wet-chemical oxidation of the Si-Si bond in the SiGe model cluster SiF₃-Si(GeH₃)₃ by aqueous peracetic acid (explicit solvation by 3 extra H2O, etchant conc. 1 M, nonconcerted oxidation, alternate mechanism to the lowest found) was studied in r2SCAN-D4/SMD//B3LYP-D4 (remark: this method missed its lab check), where its effective activation Gibbs energy at 25 °C (maximum rise above the lowest preceding minimum, reactants included) equals 45.7 kJ mol⁻¹.

The reaction O-V(NMe2)3* + H2O → O-V(NMe2)2(OH)* + HNMe2 (co-reactant's ligand exchange; following O-H* + V(NMe2)4 → O-V(NMe2)3* + HNMe2; the grafted V is bonded to one O of the surface) on α-cristobalite SiO2(101) with 4.9 single silanols per nm² (1.63 nm² cell) was studied in ωB97M-V//r2SCAN+rVV10 with a CCSD(T) cluster correction (remark: not checked against measurements; the reference surface isn't in its lowest form; the reference surface relaxed to a lower form), where its binding energy before reaction (negative if bound) equals -0.54 eV, its ΔE_rxn from the separated reactants to the separated products equals -0.05 eV, its reaction energy ΔE, separated reactants → adsorbed products (before desorption) equals -0.85 eV and its E_des of the gaseous product equals 0.80 eV.

an O vacancy in the interfacial region of orthorhombic HfO₂(100) on amorphous SiO₂ (5.7 Å into orthorhombic HfO₂ from interface 2, site bonded to 3 Hf) was studied in HISS (remark: one site in one model; the same calculation in HSE06 missed its lab check), where its trap level Et(+1/0) referenced to EV of orthorhombic HfO₂ equals 4.76 eV and its trap level Et(0/-2) referenced to EV of orthorhombic HfO₂ equals 6.11 eV.

the reaction SiCl₄* → SiCl₃* + Cl* on Si-terminated IrSi(011) (axes b < a < c) precovered with 10.2 P per nm² (surface cell area 1.57 nm²) was studied in r2SCAN+rVV10//rev-vdW-DF2 (remark: the same calculation in rev-vdW-DF2 missed its lab check on clean surfaces' barriers; the surface itself rearranges; the layer rearranges into a higher form than its reference, and a lower one may exist; an adsorbed state may be short-lived; DFT didn't follow the whole path), where its activation energy of the reverse reaction from the separately adsorbed products equals 0.50 eV.

the Ir(111) surface with a quarter monolayer of fcc-hollow O ((2×2) ordered) after taking up 11.8 F per nm² (1.02 nm² surface cell) was studied in r2SCAN+rVV10 (remark: a rebuilt layer, which a real surface needn't reach; from a provisional projection; r2SCAN+rVV10's magnetism here may be an artefact), where its mean ICOHP of the intact back bonds to Ir, O before the modification (surface Ir bonded to 1 F of the added atoms) equals -1.44 eV and its mean ICOHP of the intact back bonds to Ir, O after the modification (surface Ir bonded to 1 F of the added atoms) equals -1.47 eV.

Within r2SCAN, the (Ga_{In} + N_{O}) complex in cubic In₂O₃ (charge state +1, at the In site coordinated by 6 O at 2.13–2.23 Å) is found to have an O Bader charge (one atom, 3.6 Å from the defect center) of -1.28 e, a ⟨q_Bader⟩ over 3 In atoms at 3.7 Å from the defect centre of 1.93 e, a ⟨q_Bader⟩ over 2 O atoms at 3.8 Å from the defect centre of -1.28 e, an O Bader charge (one atom, 3.9 Å from the defect center) of -1.28 e, an In Bader charge (one atom, 4.0 Å from the defect center) of 1.93 e and an O Bader charge (one atom, 4.3 Å from the defect center) of -1.28 e.

A hydroxyl's O at an O vacancy holding two H (charge +2) in a-InGaZnO (In:Ga:Zn = 2:1:1) was studied in r2SCAN (remark: such values missed their lab check; a learned potential made the glass; some sites include a lasting rearrangement of the glass), where its average absolute ¹⁷O quadrupole coupling constant C_Q for 8 sites equals 5.88 MHz, its 8-site minimum of the magnitude of C_Q = eQV_zz/h for O-17 equals 4.65 MHz, its maximum magnitude of the ¹⁷O quadrupolar coupling constant C_Q over 8 sites equals 6.68 MHz and its 1σ width of the distribution of oxygen-17 quadrupolar coupling (C_Q) magnitudes over 8 sites equals 0.77 MHz.

Within r2SCAN+rVV10, a polar Pca2_1 ZrO₂(111) slab between the (0001) faces of two ruthenium electrodes shorted together (6 cation planes thick, hcp Ru strained to fit the film, abrupt single-domain model, polarization counted from cubic fluorite, with 1 O removed for each outermost cation at its top interface, polarized toward the top interface) (remark: not checked against measurements) is found to have an out-of-plane electric field Ez inside the film (negative if antiparallel to P) of -2.2 MV/cm.

The (Va_{Si} + Oᵢ) complex in 4H-SiC (cubic-like Si lattice site (k), N↑ − N↓ = 1 at charge -1 and 0 at charge -2 (moments in μB), local-minimum but not lowest-energy structure at charge -1) was studied in r2SCAN (remark: the same atoms are lower as another defect; such values missed their lab check), where its reorganisation energy λ for q = -1, starting at the q = -2 equilibrium geometry equals 0.33 eV, its mean number of phonons emitted (Huang–Rhys factor) on relaxing in charge state -1 from the charge -2 geometry equals 4.7, its effective vibrational energy ħΩ of the charge -1 state along the -1/-2 configuration coordinate equals 61 meV, its reorganisation energy λ for q = -2, starting at the q = -1 equilibrium geometry equals 0.32 eV, its mean number of phonons emitted (Huang–Rhys factor) on relaxing in charge state -2 from the charge -1 geometry equals 4.6 and its effective vibrational energy ħΩ of the charge -2 state along the -1/-2 configuration coordinate equals 61 meV.

An O atom (bonded to 2 Si at 1.61 to 1.62 Å with an angle of 132°; 2.2 Å from the defect's centre; 5.7 Å into the amorphous SiO2 from the other interface) at an O vacancy (charge 0; 5.8 Å into the amorphous SiO2 from the interface) in a stack of orthorhombic-phase (100) Hf₀.₅Zr₀.₅O₂ on top of a-SiO₂ was studied in HSE06 ΔSCF (remark: atoms' shifts narrowly missed their lab check; one small model of the interface; the alloy is an ordered stand-in), where its EB(O 1s, with defect) − EB(O 1s, same atom without defect) equals -0.12 eV.

Within HSE06 ΔSCF on r2SCAN geometries, an In atom (neighbours O at 2.09, 2.13, 2.14 and 2.19 Å; H at 1.95 Å; nearest metal In at 3.15 Å; 1.95 Å from the defect) at an O vacancy holding two H (charge +2; as one H on metal and a hydroxyl; the missing O was bonded to 3 In and 1 Zn; nearest metals In at 2.1 Å, In at 2.3 Å, Zn at 2.3 Å, In at 2.6 Å and Ga at 3.3 Å) in a-InGaZnO (In:Ga:Zn = 4:1:1) (remark: not checked against measurements; a learned potential made the glass; without the cell's charged background, about 0.2 eV higher per unit of positive charge) is found to have a ΔBE(In 3d) relative to the In mean in the defect-free film of 0.40 eV.

Within ωB97M-V//ωB97X-D3(BJ), the gas-phase oxidative addition MoCp2 + SiH4 → MoH(SiH3)Cp2 (remark: this method missed its lab check on transition metals' reaction enthalpies) is found to have a Gibbs free energy change for the reaction at 400 °C and 1 bar of -21.7 kJ mol⁻¹.